DFT results

At the r2SCAN0 level, Sr2Ga2Al2TeS7 in Cm (+2.4% uniaxial strain along [100]) shows a calculated band gap of 4.69 eV.
According to DD-RSH-CAM, Mg$_3$SSe$_2$ in Immm ((001) plane strained biaxially by +1%) has a calculated band gap of 3.15 eV.
At the r²SCAN level, Pt$_3$LaB in P4mm shows a calculated band gap of 0.00 eV.
At the GGA-PBEsol level, GaAgMg$_2$Te$_4$ in I$\bar{4}$2m shows a calculated band gap of 1.18 eV.
According to mBJ, ZrGe$_2$C$_3$ in Imm2 (at the lattice parameters of ZrSi$_2$C$_3$) has a calculated band gap of 1.38 eV.
At the B3LYP level, Ga$_4$AsPSb$_2$ in I$\bar{4}$ (uniaxial strain ε = +1% along [100]) shows a calculated band gap of 0.91 eV.
According to DD-RSH-CAM, SrHN in I4mm has a calculated band gap of 3.90 eV.
At the r²SCAN level, ordered MgSe$_{0.5}$Te$_{0.5}$ in P3m1 shows a calculated band gap of 2.40 eV.